1. amorphous SiO2 with 4.1 OH per nm², carrying the product of O-H* + Mo(cht)(CO)3 → O-Mo(CO)3(cht·H)*, reaction Mo(CO)3(cht·H)* + H2 → MoH(CO)3* + cht·H2, 1.45 nm² supercell, gas pressure 10 Pa: transition-state theory on ωB97M-V//r2SCAN+rVV10 (remark: not checked against measurements; one patch of a glass that a learned potential made; the slab has a lower form) Arrhenius activation energy of the reaction from the adsorbed state at 250 °C 1.38 eV, log10 of the forward rate constant from the adsorbed state (s⁻¹) at 250 °C -2.8, log10(k$_{rev}$/s⁻¹) at 250 °C 4.6, activation energy from the local Arrhenius slope for gaseous product desorption at 250 °C 0.99 eV, log10(k$_{des}$/s⁻¹) of the gaseous product at 250 °C 9.1, log10 of the fraction of impinging molecules that react at 250 °C -15.3